DFT results

Task: estimate the HSE06 result for Sr4In2Zn6Sn3Ge5 in Fmm2 (-1.5% biaxial strain in the (001) plane) (remark: doubtful).
Answer: electronic density of states near the Fermi level (within about 0.4 eV) 0.145 states/eV per atom

Q: What does r²SCAN give for Zn4Al6Sr in P-6m2 (remark: doubtful)?
A: The electronic density of states near the Fermi level (within about 0.4 eV) is 0.337 states/eV per atom.

Task: estimate the PBEsol result for Co8Fe2WV in P-4m2 (remark: doubtful).
Answer: electronic density of states near the Fermi level (within about 0.4 eV) 1.297 states/eV per atom, spin polarization ratio near the Fermi energy -49.46 % and maximum spin magnetic moment on a single atom 2.667 μ_B

Q: What does GAM give for Sc4Ru3Pd in I4/mmm?
A: The electronic density of states near the Fermi level (within about 0.4 eV) is 0.686 states/eV per atom.

Task: estimate the HSE06 result for PbTa3 in I-42m ((110) plane strained biaxially by -3%).
Answer: electronic density of states near the Fermi level (within about 0.4 eV) 0.520 states/eV per atom, E_strain 33.09 meV per atom and average in-plane stress (tensile positive) -5.128 GPa

Q: What does PBEsol give for Ni3Mn8Nb in P3m1?
A: The electronic density of states near the Fermi level (within about 0.4 eV) is 1.364 states/eV per atom, the spin polarization ratio near the Fermi energy is 3.58 % and the maximum spin magnetic moment on a single atom is 0.857 μ_B.

Task: estimate the BEEF-vdW result for TaNb2Ni2Al7 in Cm (-3% uniaxial strain along [010]).
Answer: electronic density of states near the Fermi level (within about 0.4 eV) 0.610 states/eV per atom, E_strain 11.82 meV per atom and σ (uniaxial, tension positive) -8.595 GPa

Task: estimate the PBEsol result for Ga3Ru8V4Si in Pmmm (-3% uniaxial deformation along [010], cell otherwise fixed).
Answer: electronic density of states near the Fermi level (within about 0.4 eV) 0.532 states/eV per atom, E_strain 17.47 meV per atom and σ (uniaxial, tension positive) -14.16 GPa

Task: estimate the PBEsol result for Pt2NiZn in Pmmm (spins alternating (100) planes).
Answer: electronic density of states near the Fermi level (within about 0.4 eV) 1.264 states/eV per atom, maximum spin magnetic moment on a single atom 0.177 μ_B and E − E(FM start) 29.92 meV per Ni atom

Task: estimate the SOGGA result for Hf4Ag3PdCu4 in Amm2.
Answer: electronic density of states near the Fermi level (within about 0.4 eV) 0.447 states/eV per atom

Task: estimate the HSE06 result for ordered NbSn1.5Ge0.5 in Fdd2.
Answer: electronic density of states near the Fermi level (within about 0.4 eV) 0.401 states/eV per atom

Task: estimate the HSE06 result for Cu6Co3TiZr2 in Cmcm.
Answer: electronic density of states near the Fermi level (within about 0.4 eV) 0.264 states/eV per atom

Task: estimate the LDA result for TiSb4 in Ibam.
Answer: electronic density of states near the Fermi level (within about 0.4 eV) 0.570 states/eV per atom

Q: What does r²SCAN give for Al9NiRu2Cu4 in P4mm?
A: The electronic density of states near the Fermi level (within about 0.4 eV) is 0.268 states/eV per atom, the Hill-averaged shear modulus GH is 44.26 GPa, the modulus of elasticity (Hill average) is 120.7 GPa, the C11 is 257.4 GPa, the C12 is 64.30 GPa and the C13 is 129.9 GPa.

Q: What does r²SCAN+rVV10 give for NbMnBa2O6 in Fm-3m (spin polarisation off)?
A: The electronic density of states near the Fermi level (within about 0.4 eV) is 0.618 states/eV per atom.

Task: estimate the PBEsol result for TaMoCN in P3m1 (P3m1 order with 6% unlike pairs).
Answer: electronic density of states near the Fermi level (within about 0.4 eV) 0.374 states/eV per atom and energy per atom referenced to the P3m1-ordered phase with 12% unlike pairs 13.60 meV per atom